According to DFT-PBEsol, a H dopant on an O site in cassiterite (SnO2) (charge +1) (remark: rough, as a distortion around the defect is nearly unstable) has a stretching force constant between H and Sn (the 2 nearest Sn) of -0.4 eV/Å², a stretching force constant between H and Sn (the 3rd nearest Sn) of -0.8 eV/Å² and a stretching force constant between H and O (the nearest O) of 2.2 eV/Å².